Simulation summary

| compound | case | theory | remark | shortest W(adsorbate)-Ge(surface) bond length [Å] | shortest N(adsorbate)-Si(surface) bond length [Å] | largest Δd(W-N) on adsorption [Å] | largest Δd(C-N) on adsorption [Å] |
|---|---|---|---|---|---|---|---|
| W(NtBu)2(NMe2)2 adsorbed on bare Si0.5Ge0.5(100), with buckled dimers (p(2×2)) | non-dissociative adsorption, θ = 0.41 nm⁻² | r2SCAN+rVV10 | partly dissociated, with a bond stretched by over 18%; one random arrangement of the alloy | 2.68 | 1.80 | 0.439 | 0.068 |